DFT results

- In0.75Ga0.25As0.625P0.375/In0.5Al0.5As on In0.625Al0.375As(001): HSE06+SOC conduction band offset ΔE_c (positive if lower in In0.75Ga0.25As0.625P0.375) 0.461 eV, valence band offset ΔE_v (positive if lower in In0.5Al0.5As) 0.119 eV, computed band gap of In0.75Ga0.25As0.625P0.375 0.772 eV, computed band gap of In0.5Al0.5As 1.35 eV
- YScO3/LaScO3, strained to BiScO3 (001): a dielectric-dependent hybrid+SOC (remark: this method failed a lab check: barrier for electrons) conduction band offset ΔE_c (positive if lower in YScO3) -0.284 eV
- Si1−xGex (x = 0.65625)/Si0.46875Ge0.40625Sn0.125, strained to Ge0.9375Sn0.0625 (110): HSE06+SOC conduction band offset ΔE_c (positive if lower in Si0.34375Ge0.65625) 0.0778 eV, valence band offset ΔE_v (positive if lower in Si0.46875Ge0.40625Sn0.125) 0.0115 eV, computed band gap of Si0.34375Ge0.65625 0.714 eV, computed band gap of Si0.46875Ge0.40625Sn0.125 0.803 eV
- InAs1−xPx (x = 0.625)/ZnxMg1−xSe (x = 0.3125), strained to InP (110): HSE06+SOC (remark: this method failed a lab check: barrier for electrons) conduction band offset ΔE_c (positive if lower in InAs0.375P0.625) 0.667 eV
- In0.3125Al0.0625Ga0.625As0.6875Sb0.3125/In0.0625Al0.5625Ga0.375As0.5Sb0.5, strained to InP (001): HSE06+SOC conduction band offset ΔE_c (positive if lower in In0.3125Al0.0625Ga0.625As0.6875Sb0.3125) 0.691 eV, valence band offset ΔE_v (positive if lower in In0.0625Al0.5625Ga0.375As0.5Sb0.5) 0.141 eV, computed band gap of In0.3125Al0.0625Ga0.625As0.6875Sb0.3125 0.607 eV, computed band gap of In0.0625Al0.5625Ga0.375As0.5Sb0.5 1.44 eV
- InxAl1−xP (x = 0.875)/InAs1−xPx (x = 0.625), strained to InP (001): HSE06+SOC conduction band offset ΔE_c (positive if lower in In0.875Al0.125P) -0.342 eV, valence band offset ΔE_v (positive if lower in InAs0.375P0.625) -0.275 eV, computed band gap of In0.875Al0.125P 1.57 eV, computed band gap of InAs0.375P0.625 0.956 eV
- Zn0.375Cd0.625Se/Zn0.6875Cd0.3125S0.25Se0.75 on InP(001): HSE06+SOC conduction band offset ΔE_c (positive if lower in Zn0.375Cd0.625Se) 0.269 eV, valence band offset ΔE_v (positive if lower in Zn0.6875Cd0.3125S0.25Se0.75) 0.0188 eV, computed band gap of Zn0.375Cd0.625Se 1.62 eV, computed band gap of Zn0.6875Cd0.3125S0.25Se0.75 1.91 eV
- Ge1−xSnx (x = 0.125)/Si, strained to Si0.5Ge0.5 (001): HSE06+SOC conduction band offset ΔE_c (positive if lower in Ge0.875Sn0.125) -0.544 eV, valence band offset ΔE_v (positive if lower in Si) 1.04 eV, computed band gap of Si 0.793 eV
- InxGa1−xSb (x = 0.5)/In0.25Al0.625Ga0.125Sb, strained to GaSb (001): HSE06+SOC conduction band offset ΔE_c (positive if lower in In0.5Ga0.5Sb) 0.553 eV, valence band offset ΔE_v (positive if lower in In0.25Al0.625Ga0.125Sb) 0.329 eV, computed band gap of In0.5Ga0.5Sb 0.328 eV, computed band gap of In0.25Al0.625Ga0.125Sb 1.21 eV
- Al0.0625Ga0.9375As0.75P0.25/AlAs, strained to GaAs (001): HSE06+SOC conduction band offset ΔE_c (positive if lower in Al0.0625Ga0.9375As0.75P0.25) -0.0736 eV, valence band offset ΔE_v (positive if lower in AlAs) 0.477 eV, computed band gap of Al0.0625Ga0.9375As0.75P0.25 1.57 eV, computed band gap of AlAs 1.97 eV
- BaTiO3/SrHfxTi1−xO3 (x = 0.75), strained to KTaO3 (001): a dielectric-dependent hybrid+SOC (remark: this method failed a lab check: barrier for electrons) conduction band offset ΔE_c (positive if lower in BaTiO3) 1.20 eV
- GaN/In0.25Al0.4375Ga0.3125N on GaN(10−10): HSE06+SOC conduction band offset ΔE_c (positive if lower in GaN) -0.180 eV, computed band gap of GaN 3.22 eV